{"compound": "HfSn2S2Se4", "space_group": "C2/m", "system": "sheet, 2 layers", "method": "HSE06+D3", "mean NN distance [angstrom]": 2.622, "z_max − z_min of the atomic positions [angstrom]": 9.555, "average interlayer spacing [angstrom]": 6.373}
{"compound": "tetragonal Pt-Au compound Pt₂Au(110)", "space_group": "I4/mmm, No. 139", "system": "7.9 Å film", "method": "r2SCAN", "mean NN distance [angstrom]": 2.761, "distance between the top and bottom atomic planes of the slab [angstrom]": 6.199, "smallest interatomic separation [angstrom]": 2.729}
{"compound": "tetragonal Ba-Zn-Ga compound BaZn₃Ga(100)", "space_group": "I4mm, No. 107", "system": "9.0 Å film", "method": "r2SCAN", "mean NN distance [angstrom]": 2.720, "distance between the top and bottom atomic planes of the slab [angstrom]": 7.094, "smallest interatomic separation [angstrom]": 2.463}
{"compound": "Mg-Ti-Zn compound MgTiZn₂", "system": "(110) slab, about 9 Å thick, with Cd for the outermost Mg", "method": "PBEsol", "mean NN distance [angstrom]": 2.680, "z_max − z_min of the atomic positions [angstrom]": 7.078, "nearest-neighbour distance from a substitution site to the rest of the slab [angstrom]": 2.760}
{"compound": "MgLaPd4In2", "space_group": "R-3m", "system": "(11-20) surface, 11.3 Å film", "method": "r2SCAN", "mean NN distance [angstrom]": 2.736, "distance between the top and bottom atomic planes of the slab [angstrom]": 9.278, "smallest interatomic separation [angstrom]": 2.616}
{"compound": "Y2ZnSn", "space_group": "P21/m", "system": "(100) surface, 11.2 Å film", "method": "r2SCAN", "mean NN distance [angstrom]": 2.891, "distance between the top and bottom atomic planes of the slab [angstrom]": 9.866, "smallest interatomic separation [angstrom]": 2.721}
{"compound": "MgZn3SeTe3", "space_group": "Cm", "system": "(010) surface, 6.4 Å film", "method": "HSE06", "mean NN distance [angstrom]": 2.541, "distance between the top and bottom atomic planes of the slab [angstrom]": 4.801, "smallest interatomic separation [angstrom]": 2.394}
{"compound": "tetragonal hafnium titanium nickel silicide HfTiNiSi₂(100)", "space_group": "I-4m2, No. 119", "system": "5.7 Å film", "method": "r2SCAN", "mean NN distance [angstrom]": 2.450, "distance between the top and bottom atomic planes of the slab [angstrom]": 4.529, "smallest interatomic separation [angstrom]": 2.299}
{"compound": "tetragonal Ir-Rh compound Ir₂Rh(101)", "space_group": "P4/mmm, No. 123", "system": "10.5 Å film", "method": "r2SCAN", "mean NN distance [angstrom]": 2.625, "distance between the top and bottom atomic planes of the slab [angstrom]": 9.370, "smallest interatomic separation [angstrom]": 2.576}
{"compound": "NbGe2", "space_group": "P6422", "system": "(0001) surface, 11.3 Å film", "method": "r2SCAN", "mean NN distance [angstrom]": 2.608, "distance between the top and bottom atomic planes of the slab [angstrom]": 9.364, "smallest interatomic separation [angstrom]": 2.571}
{"compound": "trigonal cesium thallium telluride CsTlTe(11-20)", "space_group": "P3m1, No. 156", "system": "9.9 Å film", "method": "HSE06", "mean NN distance [angstrom]": 3.314, "distance between the top and bottom atomic planes of the slab [angstrom]": 8.006, "smallest interatomic separation [angstrom]": 3.043}
{"compound": "alpha-Sr2VO4", "space_group": "I4/mmm", "system": "(100) surface, 7.6 Å film", "method": "r2SCAN", "mean NN distance [angstrom]": 2.073, "distance between the top and bottom atomic planes of the slab [angstrom]": 6.199, "smallest interatomic separation [angstrom]": 1.797}
{"compound": "tetragonal scandium niobium silicide ScNbSi(100)", "space_group": "P4/nmm, No. 129", "system": "3.8 Å film", "method": "r2SCAN", "mean NN distance [angstrom]": 2.618, "distance between the top and bottom atomic planes of the slab [angstrom]": 1.848, "smallest interatomic separation [angstrom]": 2.611}
{"compound": "orthorhombic Mg-La-Pt-Pd compound Mg₄La₂PtPd(010)", "space_group": "Amm2, No. 38", "system": "4.3 Å film", "method": "r2SCAN", "mean NN distance [angstrom]": 2.653, "distance between the top and bottom atomic planes of the slab [angstrom]": 2.669, "smallest interatomic separation [angstrom]": 2.621}
{"compound": "monoclinic CaCoTeO₅(010)", "space_group": "C2/c, No. 15", "system": "9.2 Å film", "method": "HSE06", "mean NN distance [angstrom]": 1.916, "distance between the top and bottom atomic planes of the slab [angstrom]": 7.995, "smallest interatomic separation [angstrom]": 1.741}
{"compound": "nickel zinc germanide Ni₆Zn₂Ge", "system": "(10-10) slab, about 12 Å thick (on the ordered crystal's own axes), with Pd for the outermost Ni", "method": "PBEsol", "mean NN distance [angstrom]": 2.410, "z_max − z_min of the atomic positions [angstrom]": 10.33, "nearest-neighbour distance from a substitution site to the rest of the slab [angstrom]": 2.562}
{"compound": "YNi2Sb2", "system": "(100) film, about 9 Å thick (on the ordered crystal's own axes), with Pd for the outermost Ni", "method": "PBEsol", "mean NN distance [angstrom]": 2.573, "z_max − z_min of the atomic positions [angstrom]": 7.382, "nearest-neighbour distance from a substitution site to the rest of the slab [angstrom]": 2.570}
{"compound": "tetragonal Ti-Mn-Bi compound Ti₄MnBi₂(100)", "space_group": "I4/mcm, No. 140", "system": "10.4 Å film", "method": "PBEsol", "mean NN distance [angstrom]": 2.556, "distance between the top and bottom atomic planes of the slab [angstrom]": 8.812, "smallest interatomic separation [angstrom]": 2.361}
{"compound": "monoclinic vanadium tin selenide V₂Sn₃Se₁₀", "space_group": "C2/m, No. 12", "system": "freestanding sheet, 2 layers", "method": "r2SCAN+D3(BJ)", "mean NN distance [angstrom]": 2.580, "z_max − z_min of the atomic positions [angstrom]": 9.481, "average interlayer spacing [angstrom]": 6.018}
{"compound": "rhombohedral In₄GaTe₃Se₂(11-20)", "space_group": "R-3m, No. 166", "system": "6.3 Å film", "method": "r2SCAN", "mean NN distance [angstrom]": 2.797, "distance between the top and bottom atomic planes of the slab [angstrom]": 4.939, "smallest interatomic separation [angstrom]": 2.591}
{"compound": "In4Bi", "space_group": "C2/m", "system": "(001) surface, 16.5 Å film", "method": "PBEsol", "mean NN distance [angstrom]": 3.180, "distance between the top and bottom atomic planes of the slab [angstrom]": 15.57, "smallest interatomic separation [angstrom]": 3.137}
{"compound": "tetragonal Ti-W compound Ti₂W(110)", "space_group": "I4/mmm, No. 139", "system": "13.5 Å film", "method": "r2SCAN", "mean NN distance [angstrom]": 2.627, "distance between the top and bottom atomic planes of the slab [angstrom]": 11.19, "smallest interatomic separation [angstrom]": 2.560}
{"compound": "beta-AgGaO₂(010)", "system": "14.2 Å film", "method": "HSE06", "mean NN distance [angstrom]": 1.940, "distance between the top and bottom atomic planes of the slab [angstrom]": 13.19, "smallest interatomic separation [angstrom]": 1.750}
{"compound": "In2SSe2", "space_group": "C2/m", "system": "sheet, 1 layer", "method": "r2SCAN+D3(BJ)", "mean NN distance [angstrom]": 2.574, "z_max − z_min of the atomic positions [angstrom]": 7.634, "unit cell dimension a [angstrom]": 3.964, "b [angstrom]": 6.809}